formula & symmetry & functional & result \\
\hline
C₁₆H₁₆Cl₂GaNO₃ & P1̄ & r2SCAN+rVV10 & calculated minimum direct energy gap 1.86 eV \\
C₁₃H₂₁NaO₄ & P1 & r2SCAN+rVV10 & calculated minimum direct energy gap 4.40 eV \\
yttrium fluorosulfide (YSF) & C2/m & HSE06 & calculated minimum direct energy gap 3.93 eV; calculated SOC-corrected band gap 3.93 eV \\
Fr₃Br₂Cl & P3̄m1 & HSE06 & calculated minimum direct energy gap 5.19 eV; calculated SOC-corrected band gap 4.86 eV; calculated lowest direct energy gap with spin–orbit effects 4.97 eV \\